DFT results

CH2C* → CHC* + H* step on the Si-terminated PtSi(011) slab (axes b < a < c)
functional: harmonic transition-state theory on rev-vdW-DF2
remark: this method missed its lab check on barriers; the surface itself rearranges
log10 of the forward rate constant in s⁻¹ (200 °C): 6.2
log10 of the forward rate constant in s⁻¹ (300 °C): 7.4
log10 of the forward rate constant in s⁻¹ (400 °C): 8.3

H-decorated O vacancy near the interface of amorphous HfO2 on amorphous InGaZn4O7, 1.8 angstroms inside the InGaZn4O7 (amorphous) from interface 1
functional: r²SCAN
remark: one site in one model; the passivant doesn't stay bonded at the defect; this method missed its lab check
O-H bond length (charge state +3): 1.008 Å
harmonic O-H stretch wavenumber (charge state +3): 2854 cm-1
anharmonic O-H stretch wavenumber (charge state +3): 2355 cm-1
harmonic O-D stretch wavenumber (charge state +3): 2078 cm-1
anharmonic O-D stretch wavenumber (charge state +3): 1824 cm-1

isolated neutral Ni atom, lowest-energy spin-unrestricted solution found
functional: scalar-relativistic r2SCAN
remark: depends on how its open shell is filled
highest occupied orbital energy: -5.02 eV

CH3CH2CHC* → CH3CHCHC* + H* on the Al-terminated θ-CuAl2(001) surface
functional: r2SCAN+rVV10//rev-vdW-DF2
remark: not checked against measurements
reaction energy (each species adsorbed separately): 0.36 eV

HN(CH3)2 adsorbed on the (100) facet of RuAl with Al as the terminating layer
functional: optB88-vdW//rev-vdW-DF2
remark: the same calculation in rev-vdW-DF2 missed its lab check on binding energies
harmonic free energy of adsorption at 10 Pa (200 °C): 0.13 eV
harmonic free energy of adsorption at 10 Pa (300 °C): 0.38 eV
harmonic free energy of adsorption at 10 Pa (400 °C): 0.63 eV

CH3CH(C)NC(CH3)O adsorbed on Co(0001)
functional: rev-vdW-DF2
net Bader charge on the adsorbate: -0.96 e
work function change on adsorption (one adsorbate per 0.85 nm²): -1.12 eV
highest harmonic wavenumber of the adsorbate: 3058 cm-1

the gas-phase dissociative electron attachment e⁻ + POBr3 → PBr3 + O⁻
functional: CCSD(T)//ωB97X-D3(BJ)
remark: not checked against measurements
thermochemical threshold energy at 0 K: 3.69 eV

elementary step MoBr2* → MoBr* + Br* on the Si termination of tetragonal MoSi2(112) at 12.1 nm⁻² O precoverage, slab area 1.24 × 10⁻¹⁴ cm² per cell
functional: RPBE//rev-vdW-DF2
remark: the surface itself rearranges; the layer rearranges into a higher form than its reference, and a lower one may exist; the layer has a lower arrangement that the search missed; the saddle has no imaginary mode on a rigid slab; may include a further rebuilding of the surface; the products may have a lower form, or attract
reverse activation barrier from the separately adsorbed products: 1.23 eV

β-phase Si3N4 (0001) surface with areal densities of 6.0 NH2/nm² and 6.0 NH/nm², band of the Si-N stretch of NH2 bonded to Si (mixed with the motion of the slab's own bonds; one mode per cell) at the reacting site after the step N-H* + Hf(NEtMe)4 → N-Hf(NEtMe)3* + HNEtMe, computational cell 1.5 nm² in area
functional: rev-vdW-DF2
remark: such values missed their lab check in r2SCAN+rVV10; the product may have lower forms
harmonic wavenumber: 834 cm-1

amorphous multicomponent oxide with In, Ga and Zn cations in a mole ratio of 3:1:2, O atom (neighbours Zn at 1.95 Å (which has 4 O), Zn at 2.07 Å (4 O), In at 2.18 Å (5 O), In at 2.22 Å (5 O)), quenched structure 6, no defects
functional: LAK ΔSCF on r2SCAN geometries
remark: not checked against measurements; a learned potential made the glass
core-level O 1s binding-energy shift (relative to its element's mean in the defect-free film): 0.23 eV

Zr4Al3 in P6/mmm, interstitial Cl
functional: r²SCAN
remark: a host atom left its site as it relaxed
relaxation volume (189-site supercell): 21.7 Å³
distance from the defect atom to the nearest Al atom: 2.21 Å
Bader charge of the Cl defect atom: -1.22 e

cyclo[CCHCHCHCHCH] adsorbate on C54-structured TiSi2(111) with Si termination
functional: rev-vdW-DF2
shortest bond from adsorbate C to surface Si: 1.90 Å
shortest bond from adsorbate C to surface Ti: 2.62 Å
longest C-C bond length within the adsorbate: 1.42 Å

cubic W in Im-3m, unsupported Ø 1.28 nm nanowire with [110] axial orientation, made, 36-atom repeat unit, axial transport at 300 K
functional: PBEsol on rescaled r2SCAN geometries
remark: not checked against measurements; the k-mesh may miscount a channel
ballistic conductance: 8.39 G₀
ballistic conductance per cross-sectional area: 0.512 ×10¹⁵ S/m²
ratio to the bulk's ballistic conductance per area: 0.565
ratio to the bulk's conductivity (at the same constant relaxation time): 0.136
share of the ballistic conductance in the majority spin channel: 48 %

amorphous Ga-Zn-O with Ga:Zn = 2:1, O atom (bonded to 2 Ga and 1 Zn; 3.06 Å from the defect) at an O vacancy holding two H (charge 0; as two H on metals; the missing O was bonded to 3 Ga; nearest metals Ga at 1.6 Å, Ga at 2.2 Å, Ga at 3.1 Å, Zn at 3.2 Å and Ga at 3.3 Å)
functional: r²SCAN
remark: such values missed their lab check; a learned potential made the glass; the sign means little, as η is near 1
quadrupole coupling C_Q of ¹⁷O: 5.34 MHz
field-gradient asymmetry η: 0.95

SiMe3Cl adsorbed on GaN(0001), with OH on three in four of the top Ga atoms and H2O on the rest, coverage 0.95 per nm², intact
functional: ωB97M-V//r2SCAN+rVV10
remark: not checked against measurements; the slab has an unscreened polarization field; the surface is metastable, as it has a lower form; at best metastable, as a reacted form is lower in r2SCAN+rVV10
adsorption energy (negative if bound): -0.46 eV

bare Cu(111) slab, reaction Ru(EtCp)2 → Ru(EtCp)* + EtCp* (Ru(EtCp)2 = bis(ethylcyclopentadienyl)ruthenium) at a full inhibitor layer of butylphosphonic acid (bound by BuPO3H2 → PC4H10O3* + ½ H2; 5.4 per nm²), 1.48 nm² surface unit cell, gas-phase pressure of 10 Pa
functional: transition-state theory on rev-vdW-DF2//r2SCAN+rVV10
remark: not checked against measurements; a surface atom is drawn up, over an unknown barrier; from a constrained structure, not a true saddle; with estimated vibrations
log10 of the rate constant of the reaction from the adsorbed state in s⁻¹ (250 °C): -28.5

a-SiO2 with an OH site density of 4.1 sites/nm², reaction O-H* + AlMe3 → O-AlMe2* + CH4 (AlMe3 = trimethylaluminium) at a full inhibitor layer of (dimethylamino)trimethylsilane (bound by SiMe3(NMe2) + H* → SiC3H9* + C2H7N; 2.8 per nm²), less one molecule per cell,, 1.45 nm² surface unit cell, gas-phase pressure of 10 Pa
functional: transition-state theory on rev-vdW-DF2//r2SCAN+rVV10
remark: not checked against measurements; one patch of a glass that a learned potential made; the slab has a lower form; with estimated vibrations
log10 of the net rate per site in s⁻¹, ignoring competing reactions (150 °C): -0.7
log10 of the net rate per site in s⁻¹, ignoring competing reactions (250 °C): -0.9
log10 of the net rate per site in s⁻¹, ignoring competing reactions (350 °C): -1.1

A15 V3Sb in Pm-3n, r2SCAN-relaxed structure
functional: LAK + Boltzmann transport with a constant mean free path
remark: not checked against measurements
transverse orbital magnetoresistance Δρ/ρ (averaged over three axes, with field times mean free path at 100 T nm): 6.4 %
transverse orbital magnetoresistance Δρ/ρ (averaged over three axes, with field times mean free path at 1000 T nm): 130 %
longitudinal orbital magnetoresistance Δρ/ρ (averaged over three axes, with field times mean free path at 100 T nm): 2.1 %
longitudinal orbital magnetoresistance Δρ/ρ (averaged over three axes, with field times mean free path at 1000 T nm): 21 %

unsupported 6-cation-layer ZrO2 (100) slab cleaved from the antipolar Pbca phase, Miller indices referred to a 10.1 × 5.3 × 5.1 Å cell, under +1.5% biaxial strain, clean surfaces
functional: r2SCAN+rVV10
remark: not checked against measurements
mean cation Bader charge in cation layer 1 (counted from the surface, mean of both faces): 2.58 e
mean cation Bader charge in cation layer 2 (counted from the surface, mean of both faces): 2.67 e
mean cation Bader charge in cation layer 3 (counted from the surface, mean of both faces): 2.68 e

gas-phase dissociative electron attachment e⁻ + AlMeBr2 → AlBr2 + CH3⁻
functional: PBE0-D3(BJ)//ωB97X-D3(BJ)
remark: not checked against measurements
thermochemical threshold energy at 0 K: 3.43 eV

unimolecular decomposition of SiCl(OSiH3)(g) to Si(OSiH3)(g) and Cl(g)
functional: CCSD(T)//ωB97X-D3(BJ)
remark: not checked against measurements
bond dissociation energy at 0 K: 4.63 eV

4H-SiC, pair made of interstitial O and interstitial N, 4H polytype, charge 0, spin 1/2, about Cs symmetry, nucleus: N with 1 C at 1.35 Å and 2 Si at 1.72 to 1.83 Å, part of the defect and with the most spin
functional: PBEsol on HSE06 geometries
remark: this charge is never the stable one
isotropic ¹⁴N hyperfine coupling a: 6.31 MHz
axial ¹⁴N hyperfine coupling b (A∥ = a + 2b): 15.2 MHz
quadrupole coupling eQVzz/h of ¹⁴N: -0.87 MHz
net spin on the atom (in its Voronoi cell): 0.292 electrons

CH3C(C)CHC(C)CH2/Ru(0001)
functional: rev-vdW-DF2
remark: this method missed its lab check
formation energy (against CH4(g) and H2(g)): 5.34 eV

gaseous Fe(CO)2, name: dicarbonyliron
functional: binary-encounter-Bethe (BEB) theory on Hartree-Fock orbitals with an ωB97M-V threshold
remark: not checked against measurements; Hartree-Fock's electronic state may differ from DFT's
total electron-impact ionization cross section at 8 eV: 0.232 Å²
total electron-impact ionization cross section at 10 eV: 0.650 Å²
total electron-impact ionization cross section at 12 eV: 1.04 Å²
total electron-impact ionization cross section at 15 eV: 1.53 Å²
total electron-impact ionization cross section at 20 eV: 2.80 Å²
total electron-impact ionization cross section at 30 eV: 5.30 Å²

He + Li system (two neutral atoms in free space), most stable electronic state found, E = 0 for the dissociated atoms
functional: scalar-relativistic Hartree-Fock
remark: not checked against measurements
interaction energy (2 Å apart): 0.279 eV
interaction energy (2.2 Å apart): 0.227 eV
interaction energy (2.4 Å apart): 0.182 eV
interaction energy (2.6 Å apart): 0.142 eV
interaction energy (2.8 Å apart): 0.108 eV
interaction energy (3 Å apart): 0.080 eV

second TS of aqueous Al–O bond scission by the HF/H3O⁺ pair in Al(OH)F(H2O)-OAl(OH)2(H2O) (a molecular model of Al2O3), 3 further explicit waters, etchant at 1 mol/L, its parts already together, a path on which the metal first binds the new group; at this point: Al-O breaks
functional: ωB97M-V/SMD//B3LYP-D4
Al-O Wiberg bond order (bond to the leaving group): 0.09
intrinsic atomic orbital charge on the central Al: 1.57 e
intrinsic atomic orbital charge on the leaving O: -0.90 e

amorphous form of InGaZnO4, Ga atom (bonded to 4 O; to 5 O without the defect; 2.88 Å from the defect) at an O vacancy (charge +2; the missing O was bonded to 1 In, 2 Ga and 1 Zn; nearest metals In at 2.3 Å, Zn at 2.3 Å, Ga at 2.4 Å, Ga at 2.7 Å and Ga at 2.9 Å)
functional: r²SCAN
remark: not checked against measurements; a learned potential made the glass; includes a lasting rearrangement of the glass; without the cell's charged background, about 0.2 eV higher per unit of positive charge; with the core hole its sign may differ
initial-state Ga 1s binding-energy shift (relative to its element's mean in the defect-free film): 0.26 eV
initial-state Ga 1s binding-energy shift (relative to the same atom without the defect): -0.14 eV

monoclinic P21/c ZrO2 co-doped with In (12.5%) and Nb (12.5%) on the cation sublattice, 0 GPa, Zr24In4Nb4O64 quasirandom supercell, single configuration
functional: r²SCAN
mean static permittivity (at fixed strain): 21.4
lowest principal static permittivity (at fixed strain): 17.0
middle principal static permittivity (at fixed strain): 22.7
highest principal static permittivity (at fixed strain): 24.4

S + Rb system (two neutral atoms in free space), most stable electronic state found, E = 0 for the dissociated atoms
functional: scalar-relativistic r2SCAN
remark: not checked against measurements
interaction energy (0.5 Å apart): 1177.5 eV
interaction energy (0.6 Å apart): 663.7 eV
interaction energy (0.7 Å apart): 409.8 eV
interaction energy (0.8 Å apart): 269.9 eV
interaction energy (0.9 Å apart): 181.7 eV
interaction energy (1 Å apart): 122.0 eV

gas-phase reaction HfBr4 + H2S → HfBr3(SH) + HBr
functional: PBE0-D3(BJ)
magnitude of the transition state's imaginary frequency: 93 cm-1
S-H distance in the transition state (breaking bond): 1.914 Å
Hf-Br distance in the transition state (breaking bond): 3.033 Å
Br-H distance in the transition state (forming bond): 1.533 Å
Hf-S distance in the transition state (forming bond): 2.513 Å

hydroxylated (111) facet of bixbyite-structured In2O3 with 3.4 bridged OH groups/nm², gain peak (mostly the symmetric C-H stretch of CH3 bonded to Si; the higher in wavenumber of 2 such) in the infrared difference spectrum (after less before, reacting groups only, field normal to the surface, 20 cm-1 line width) of the step O-H* + SiMe3(NMe2) → O-SiMe3* + HNMe2, computational cell 1.8 nm² in area
functional: r2SCAN+rVV10
remark: not checked against measurements; noisy force constants; the product may have lower forms
infrared intensity gained (per cell, as that of one line of the same height): 1.5 km/mol

amorphous In-Ga-Zn oxide (In:Ga:Zn = 1:1:2), O atom (bonded to 2 In and 2 Zn; to 2 In and 1 Zn without the defect; 3.27 Å from the defect) at an O vacancy (charge +2; the missing O was bonded to 1 In, 1 Ga and 2 Zn; nearest metals Zn at 2.4 Å, In at 2.4 Å, Zn at 2.6 Å, Ga at 2.8 Å and Ga at 3.6 Å)
functional: r²SCAN
remark: not checked against measurements; a learned potential made the glass; includes a lasting rearrangement of the glass; without the cell's charged background, about 0.2 eV higher per unit of positive charge; with the core hole its sign may differ
initial-state O 1s binding-energy shift (relative to its element's mean in the defect-free film): 0.74 eV
initial-state O 1s binding-energy shift (relative to the same atom without the defect): 1.15 eV